Calculated properties

amorphous oxide of Ga and Zn in the atomic ratio 1:5, Zn atom (bonded to 4 O; 3.40 Å from the defect) at an O vacancy (charge +2; the missing O was bonded to 4 Zn; nearest metals Zn at 2.1 Å, Zn at 2.4 Å, Zn at 2.6 Å, Zn at 3.0 Å and Ga at 3.2 Å)
functional: LAK on r²SCAN geometries
remark: such values missed their lab check; a learned potential made the glass; includes a lasting rearrangement of the glass
zinc-67 quadrupolar coupling C_Q: 30.1 MHz

hexagonal vanadium disilicide (space group P6$_{2}$22, #180), nitrogen trapped by the vanadium vacancy, N next to 4 Si
functional: DFT-r2SCAN
QTAIM atomic charge q(N): -2.17 e
nitrogen atomic volume V from Bader partitioning: 12.2 Å3

TiAl (space group P4/mmm), free-standing 3.01 nm thick (111) film, indices of the four-atom cell, 13 atomic layers
functional: PBEsol on rescaled r²SCAN geometries
remark: not checked against measurements
energy ΔE above the bulk crystalline phase (T = 0 K): 0.125 eV/atom
excess energy normalized by the nominal surface area at 0 K: 1.89 J m-2

aqueous cleavage of the Si-O bond of Si(C(CH3)3)(CH3)2-OSiH3 (a cluster model of a silylated oxide or low-k film) by F⁻, 3 further explicit waters, etchant at 1 mol/L, an alternative to the lowest path found, direct path with no adduct
functional: PBE0-D3(BJ)/SMD//B3LYP-D4
remark: this method missed its lab check
Gibbs energy of activation at 25 °C taken as the largest increase from the reactants or any preceding minimum: 119.6 kJ/mol

HfSiO4 (space group I41/amd), F on O's site next to La on Hf's site, charge -1, spin 1/2, about Cs symmetry
functional: DD-PBE0 on HSE06 geometries
remark: this charge is never the stable one
N↑ − N↓ summed over all F atoms: 0.00 electrons
N↑ − N↓ summed over all Hf atoms: 0.05 electrons
N↑ − N↓ summed over all La atoms: 0.00 electrons
N↑ − N↓ summed over all O atoms: 0.41 electrons
N↑ − N↓ summed over all Si atoms: 0.54 electrons

the aqueous cleavage of the Ge-H bond of GeH3-H by HF2⁻ with NH4⁺, 3 further explicit waters, etchant at 1 mol/L, its parts already together, direct path with no adduct
functional: DLPNO-CCSD(T)/CBS//B3LYP-D4 plus ωB97M-V/SMD solvation
remark: this method missed its lab check
ΔG of the reactant complex vs. separated reactants (25 °C): 30.0 kJ/mol
Gibbs free energy of activation for Ge–F bond formation, Ge–H bond cleavage and H transfer at 25 °C relative to the separated reactants: 144.1 kJ/mol
ΔG$_{PC}$ relative to isolated reactants (T = 25 °C): 27.8 kJ/mol

hydroxylated m-HfO$_{2}$(-111) (2.3 terminal OH nm⁻², 2.3 bridging OH nm⁻²), reaction O-AlEt2* + H2O → O-AlEt(OH)* + C2H6 (co-reactant's ligand exchange; following O-H* + AlEt3 → O-AlEt2* + C2H6; the grafted Al is bonded to one O and one OH of the surface), 1.31 nm² cell
functional: r²SCAN+rVV10
remark: not checked against measurements
initial-state adsorption energy ΔE$_{ads}$ (negative if energetically favourable): -1.44 eV
ΔE$_{rxn}$ (separated reactants → separated products): -2.24 eV
ΔE from infinitely separated reactants to infinitely separated products for the best of the sites tested: -2.29 eV
net energy change for adsorption plus surface reaction, starting from separated reactants and excluding product desorption: -2.63 eV
E$_{des}$ of the gas-phase product: 0.40 eV

elementary step N$_{2}$H$_{4}$* → NH$_{2}$NH* + H* on the Ru(0001) surface precovered by 3.1 Me-amd nm⁻², 1.59 nm² cell, Me-amd: N,N'-dimethylacetamidinate
functional: harmonic transition-state theory on RPBE//rev-vdW-DF2
remark: the reactant is unbound in this method, so this means little
decadic logarithm of the forward rate coefficient in s⁻¹ at 200 °C: 5.8
decadic logarithm of the forward rate coefficient in s⁻¹ at 300 °C: 7.1
decadic logarithm of the forward rate coefficient in s⁻¹ at 400 °C: 8.0

cyclo[CCHCH$_{2}$CHCHCHCHCH]* → cyclo[CCCH$_{2}$CHCHCHCHCH]* + H* on Al/Cu-terminated θ-CuAl$_{2}$(101)
functional: rev-vdW-DF2
remark: not checked against measurements
reaction energy at infinite separation of the adsorbed species: 0.13 eV

amorphous oxide of Ga and Zn in the atomic ratio 2:1, O atom (bonded to 2 Ga and 1 Zn; 2.71 Å from the defect) at interstitial H (charge -1; as H on metal; nearest metals Ga at 1.5 Å, Ga at 2.6 Å, Ga at 2.8 Å, Ga at 3.1 Å and Zn at 3.1 Å)
functional: HSE06 on r²SCAN geometries
remark: such values missed their lab check; a learned potential made the glass; usually not the lowest form at this charge; includes a lasting rearrangement of the glass
C_Q (e²qQ/h) of ¹⁷O: 6.21 MHz

(101)-oriented alpha-cristobalite SiO$_{2}$ with 4.9 Q3 Si-OH surface sites per nm², band of the symmetric Al-C stretch of CH3 bonded to Al (one mode per cell) at the reacting site after the step O-SiMe3* + AlMe3 → O-AlMe2* + SiMe4 (earlier: SiMe3(NMe2) binds at O-H and loses NMe2 as HNMe2), 1.6 nm² cell
functional: r²SCAN+rVV10
remark: the product may have lower forms
mean internuclear distance r of the bonds taking part in the stretch: 1.962 angstrom
k$_{∥}$ (Cartesian, interatomic, along the bond): 12.0 eV/Å²

bare 4H-SiC(11-20), recoil ejection of C from the surface, kick along the outward normal to the C atom, which has 4 C-Si bonds to the surface and lies 1.56 Å below the highest atom, 1.07 nm² cell at 0 K
functional: r²SCAN molecular dynamics
remark: not checked against measurements; it probably has to squeeze past another atom; a weaker kick sends it skimming sideways, and might free it in the end
threshold recoil energy: 17.3 eV
recoil threshold energy normalised by the frozen-atom removal energy: 1.46

wurtzite GaN (space group P63mc), Si on Ga's site next to interstitial H, net spin 1 μB at charge +1 and 0 μB at charge 0
functional: HISS
remark: one charge is never the lowest (negative U); the pair isn't bound at some charges
mass-weighted displacement ΔQ between charge states +1 and 0: 1.94 amu^½ Å
maximum displacement of any atom between the q = +1 and q = 0 geometries: 0.30 angstrom

bare MgO(100), reaction WF6 → WF5* + F* (dissociative adsorption), 1.41 nm² cell
functional: r²SCAN+rVV10
ΔZPE‡ (transition state minus adsorbed state): -0.02 eV
ΔZPE of the transition state relative to the separated reactants: 0.04 eV
ZPE correction to the adsorption energy of the unreacted adsorbed state: 0.06 eV
ZPE contribution to the overall reaction energy, from the separated reactants to the product: 0.03 eV

amorphous indium gallium zinc oxide with an atomic ratio of In:Ga:Zn = 2:1:3, O atom (neighbours Zn at 1.93 Å (which has 5 O), Zn at 2.02 Å (4 O), Zn at 2.09 Å (5 O), In at 2.17 Å (6 O)), defect-free, quenched sample 4, 1 eV broadening, energy scale calibrated to ZnO's measured peak
functional: r²SCAN with a full core hole
remark: not checked against measurements; a learned potential made the glass
O K-edge absorption cross section at the 1st of 2 peaks: 1.13 Mb
maximum cross-section σ$_{max}$ of O K-edge absorption peak 2 of 2: 0.37 Mb

β-Ga2O3 (space group C2/m), Hf on Ga's site next to Li on Ga's site, charge 0, spin 1/2, on the Ga site with 6 O at a mean 2.00 Å and the Ga site with 6 O at a mean 2.00 Å, about C1 symmetry, nucleus: Li with 6 O at 1.98 to 2.15 Å, part of the defect, 2.13 Å from the atom with the most spin
functional: r²SCAN on HSE06 geometries
isotropic HFCC of ⁷Li: -1.82 MHz
anisotropic ⁷Li hyperfine constant b (A∥ = a + 2b): 2.13 MHz
⁷Li quadrupolar coupling constant C$_{Q}$: 0.14 MHz
net spin within the atom's Voronoi cell: -0.002 electrons

Fe(C$_{2}$H$_{8}$N$_{2}$)(OH)(H$_{2}$O)$_{3}$⁺ (aq), distorted octahedral, quintet, ligand bound by 2 amine N; ligand, in any protonation state: ethylenediamine
functional: ωB97M-V/SMD//B3LYP-D4 with no outer waters
Fe–N(amine) Wiberg bond index: 0.18
Fe–OH Wiberg bond index: 0.36
lowest Fe–OH2 Wiberg bond index: 0.11
max. WBI(Fe–OH2): 0.12

CdI$_{2}$-type ZnBr$_{2}$ on PtSe$_{2}$ in antiparallel AbC AcB stacking, sites lettered from the bottom, anions in capitals, strained to a common lattice
functional: rev-vdW-DF2
remark: not checked against measurements; sensitive to the choice of valence shells
distance from the top atomic plane of the lower layer to the bottom atomic plane of the upper layer: 3.151 angstrom

(110) CuCl surface, ligand transfer Cl* + Hdmae → dmae* + HCl (dmae = 2-dimethylaminoethoxide), which hands dmae to a top Cu atom (originally bonded to 3 Cl), 1.60 nm² cell
functional: rev-vdW-DF2//r²SCAN+rVV10
remark: not checked against measurements; the whole slab distorted, so it may not be the real surface
energy change from the separated reactants to the products as adsorbed, desorption not included: 0.59 eV
reaction energy from the separated reactants to the separated products, in the surface's lowest form found: 0.24 eV

indium phosphide, nearest-neighbor V$_{P}$–N$_{P}$ pair, charge -1, C1 symmetry, local vibrational mode: the highest of 3
functional: DFT-r2SCAN
harmonic ¹⁴N → ¹⁵N isotope shift for the defect N atom: -14.6 cm-1

cubic ruthenium monosilicide (space group Pm-3m, #221), Al solute, rich limits set by the pure elements or spontaneous vacancies, ignoring other compounds
functional: optB86b-vdW on r²SCAN geometries
remark: the same calculation in r2SCAN missed its lab check; may not be converged with the cell's size; this route is in doubt
equilibrium E$_{a}$ for Ru-vacancy-assisted diffusion from the ground-state site, Ru-rich: 8.30 eV
equilibrium activation energy for diffusion by the Ru vacancy mechanism, relative to its most stable site (Si-rich limit): 6.49 eV

amorphous oxide of In and Ga in the atomic ratio 1:2, O atom (bonded to 1 In and 2 Ga; 3.18 Å from the defect) at an O vacancy (charge 0; the missing O was bonded to 2 In and 1 Ga; nearest metals Ga at 1.4 Å, In at 2.1 Å, In at 2.5 Å, Ga at 2.9 Å and Ga at 3.3 Å)
functional: DFT-r2SCAN
remark: such values missed their lab check; a learned potential made the glass; the sign means little, as η is near 1
C_Q (e²qQ/h) of ¹⁷O: 4.62 MHz
quadrupolar asymmetry parameter η$_{Q}$: 0.98

InAs (F-43m) with Sb replacing 3.12% of the As atoms (5.6×10²⁰ cm⁻³), periodic array of neutral dopants, at the undoped r2SCAN+rVV10 lattice, no spin-orbit coupling
functional: LAK on r²SCAN geometries
remark: not checked against measurements
no. of free carriers per dopant (host conduction or valence band): 0.00

bare (111) surface of cubic bixbyite In$_{2}$O$_{3}$, surface O atom (bonded to 3 In, and to Si of the adsorbate; 0.2 Å above the adsorbate-free surface's top heavy atom) beside reacted SiF4 (split into F3Si (on O) and F (on In)), coverage 0.56 per nm²
functional: r²SCAN on r²SCAN+rVV10 geometries
remark: other products may be lower
ground-state q$_{Bader}$(O): -1.50 e
Bader charge of O with the core hole (hole charge included): -0.89 e

amorphous oxide of Ga and Zn in the atomic ratio 1:2, O atom (bonded to 1 Ga and 3 Zn; 3.78 Å from the defect) at an O vacancy holding two H (charge +2; as one H on metal and a hydroxyl; the missing O was bonded to 1 Ga and 3 Zn; nearest metals Ga at 1.7 Å, Zn at 2.1 Å, Zn at 2.3 Å, Zn at 2.9 Å and Ga at 3.4 Å)
functional: DFT-r2SCAN
remark: not checked against measurements; a learned potential made the glass; without the cell's charged background, about 0.2 eV higher per unit of positive charge; with the core hole its sign may differ
initial-state oxygen 1s core-electron binding energy minus its mean value in the film without defects: 0.62 eV
O 1s binding energy shift without final-state effects, relative to the same atom in the absence of the defect: 0.37 eV

Si–Si bond oxidation by H$_{2}$O$_{2}$ in the presence of NH$_{3}$ in water (Si(SiH$_{3}$)$_{2}$F-SiH$_{3}$ cluster model of Si), 3 further explicit waters, etchant at 1 mol/L, its parts already together, multistep oxidation
functional: LC-ωPBE-D3(BJ)/SMD//B3LYP-D4
remark: this method missed its lab check; in ωB97M-V/SMD it lies below a neighboring minimum, so is no barrier from that side
activation free energy ΔG‡ from the isolated reactants to TS1 at 25 °C (H transfer with formation of the Si-O bond): 24.6 kJ/mol

rutile tin dioxide, Zn$_{Sn}$ defect, charge +2, spin 2, about C2v symmetry, nucleus: O with 2 Sn at 2.16 Å and 1 Zn at 2.33 Å, with the most spin, mean of 2 alike
functional: DFT-HSE06
remark: a lower, rearranged state exists
PAW-sphere p spin population of the atom: 0.736 electrons

amorphous oxide of In and Zn in the atomic ratio 2:1, In atom (bonded to 6 O; to 5 O without the defect; 2.92 Å from the defect) at interstitial H (charge +1; as a hydroxyl; nearest metals Zn at 2.3 Å, Zn at 2.4 Å, In at 2.7 Å, Zn at 2.9 Å and In at 2.9 Å)
functional: HSE06 on r²SCAN geometries
remark: such values missed their lab check, which had only other elements; a learned potential made the glass
C_Q(¹¹⁵In): -177 MHz

cubic tungsten (space group Im-3m, #229), Bi$_{W}$ defect
functional: DFT-r2SCAN
QTAIM atomic charge q(Bi): -0.25 e
magnetic moment on the Bi atom: 0 Bohr magnetons
relaxation volume: 6.6 Å3
shortest Bi-W interatomic distance: 2.83 angstrom

orthorhombic dimolybdenum carbide (space group Pbcn, #60), Zr$_{Mo}$ defect, rich limits set by the pure elements or spontaneous vacancies, ignoring other compounds
functional: DFT-r2SCAN
remark: not checked against measurements
Zr impurity formation energy in the Mo-rich limit, referenced to bulk Zr: -0.94 eV
Zr impurity formation energy in the C-rich limit, referenced to bulk Zr: -1.20 eV

amorphous indium gallium zinc oxide with an atomic ratio of In:Ga:Zn = 1:4:1, Ga atom (bonded to 4 O; 2.82 Å from the defect) at an O vacancy holding one H (charge +1; as H on metal; the missing O was bonded to 1 In, 2 Ga and 1 Zn; nearest metals Ga at 1.8 Å, In at 2.3 Å, Ga at 2.8 Å, Zn at 2.9 Å and Zn at 3.2 Å)
functional: DFT-r2SCAN
remark: such values missed their lab check; a learned potential made the glass
⁷¹Ga NMR quadrupolar coupling parameter C_Q: 16.4 MHz
quadrupolar asymmetry parameter η$_{Q}$: 0.65

protolytic elimination of HCl from BCl$_{3}$ + CH$_{3}$CH$_{2}$OH to form BCl$_{2}$OCH$_{2}$CH$_{3}$ in the gas phase
functional: CCSD(T)//ωB97X-D3(BJ)
remark: the same calculation in ωB97M-V missed its lab check on activation energies
enthalpy barrier at 298 K with respect to the free reactants on the singlet potential energy surface: 21.0 kJ/mol